Q: What does DD-r2SCAN give for Sn(Hf) in monoclinic HfO₂ (in its lowest form at each charge) (remark: not checked against measurements)?
A: The relaxation volume in charge state -2 with the Fermi level at the valence band maximum is 16.9 Å^3, the ΔV_rel (q = -2, EF = EC) is 14.4 Å^3, the slope of defect formation energy vs. (001) biaxial tensile strain, charge state -2, Fermi level at VBM is -284 meV/% and the slope of defect formation energy vs. tensile strain, uniaxial stress along [100], charge -2, Fermi level at the valence band edge is -183 meV/%.

Q: What does HSE06 give for B(Al) in wurtzite AlN [P6₃mc, #186] (in its lowest form at each charge) (remark: not checked against measurements)?
A: The relaxation volume in charge state +1 with the Fermi level at the valence band maximum is -4.7 Å^3, the ΔV_rel (q = +1, EF = EC) is 2.3 Å^3, the slope of defect formation energy vs. (001) biaxial tensile strain, charge state +1, Fermi level at VBM is 169 meV/%, the strain derivative of the defect formation energy for uniaxial stress along [100] (tensile strain positive), charge state +1, EF at the VBM, minimum over defect orientations is 35 meV/% and the max. dE_f/dε over orientations (uniaxial stress ∥ [100], tensile ε > 0, q = +1, EF = E_VBM) is 110 meV/%.

Task: estimate the PBEsol result for Te(Si)-V(Si) in 4H-SiC [P6₃mc, #186] (in the lowest form on its migration path) (remark: a rival form or path lies close; not checked against measurements).
Answer: relaxation volume in charge state +1 with the Fermi level at the valence band maximum -1.2 Å^3 and ΔV_rel (q = +1, EF = EC) -1.0 Å^3

Task: estimate the DD-r2SCAN result for O on Si's site in diamond cubic Si [Fd-3m] (in its lowest form at each charge).
Answer: relaxation volume ΔV_rel of the 0 charge state -14.2 Å^3, lower bound over defect orientations of the formation energy change per unit tensile biaxial strain in the (001) plane, defect charge 0 3 meV/%, (dE_f/dε_∥)_max over orientations, (001) biaxial strain, tension positive, q = 0 327 meV/%, rate of change of the formation energy with uniaxial-stress tensile strain along [110], q = 0, lowest value over orientations 2 meV/% and dE_f/dε for uniaxial stress ∥ [110] (ε > 0 in tension, q = 0, max. over orientations) 155 meV/%